Pb2Rh3Li (space group P6/mmm) by DFT-r2SCAN -> density 10.04 g/cm³, cohesive energy 3.97 eV/atom, states at Fermi level 0.80 per eV per atom